Crystal & Symmetry & Theory & Remark & Lowest zone-center optical phonon frequency (negative if imaginary) [cm^-1] \\
\hline
Zr$_4$CoAg & P4/mmm & EAM (force field) & - & 77.43 \\
WNi$_3$ & I4/mmm & MEAM (force field) & - & 182.3 \\
Zr$_8$Cu & I4/mmm & DFT-PBEsol & - & 48.09 \\
SrCuMnSe$_3$ & P2$_1$/m & SevenNet-l3i5 (machine-learned potential) & - & 42.13 \\
MnFe2Co8Ni & Cmm2 & MEAM (force field) & - & 137.1 \\
La$_4$N$_2$SSe$_2$ & C2/m & DFT-PBEsol & - & 75.28 \\
AgCu$_2$Al$_4$ & I4mm & PET-MAD-S 1.6 (machine-learned potential) & - & 39.54 \\
Ba2In2O5 & C2/m & MACE-MPA-0+D3(BJ) (machine-learned potential) & - & 81.94 \\
YAgSSe & P2$_1$ & DFT-PBEsol & - & 44.32 \\
Hf2Pd2Au & Cmcm & PET-MAD-S 1.6 (machine-learned potential) & doubtful & 62.83 \\
NbAu$_2$Zn$_3$ & P4/mmm & MACE-MPA-0 (machine-learned potential) & - & 43.35 \\
Sc$_2$Zn$_3$Al & P6$_3$/mmc & DFT-PBEsol & - & 91.98 \\
Ti$_5$ZnSb$_2$ & I4/mcm & PET-OMAD-S (machine-learned potential) & - & 73.39 \\
MgNi2Al & P4/mmm & MACE-MPA-0 (machine-learned potential) & - & 142.8 \\
InGaNAs & Pmc2$_1$ & DFT-PBEsol & - & 62.12 \\
PbSn$_2$SSe$_2$ & I4/mmm & DFT-PBEsol & - & 32.07 \\
SrPtAl$_2$ & R$\bar{3}$m & DFT-PBEsol & - & 73.01 \\
LaPt4Zn2Al & R-3m & PET-MAD-S 1.6 (machine-learned potential) & - & 60.85 \\
TiVSi$_4$ & C2/m & SevenNet-l3i5 (machine-learned potential) & - & 135.0 \\
ordered Hf$_{0.5}$Zr$_{0.5}$TaSi & I4mm & DFT-PBEsol & - & 108.9 \\
Pd$_7$InGe$_2$ & I4/mmm & DFT-PBEsol & - & 72.81 \\
CaBi$_2$S$_4$ & R$\bar{3}$m & SevenNet-0+D3(BJ) (machine-learned potential) & - & 30.00 \\
ordered In$_{0.8}$Ga$_{0.2}$P & I$\bar{4}$ & PET-MAD-S 1.6+D3(BJ) (machine-learned potential) & - & 79.90 \\
BaNi$_2$Ga$_2$ & I4/mmm & PET-OMat-S (machine-learned potential) & - & 102.3 \\